DFT results

According to scalar-relativistic r2SCAN, an isolated Ca⁰–Rb⁰ atom pair (unrestricted formalism, lowest electronic state obtained) has a net number of unpaired electrons at 3.25 Å of 1, a net number of unpaired electrons at 3.5 Å of 1 and a net number of unpaired electrons at 3.75 Å of 1.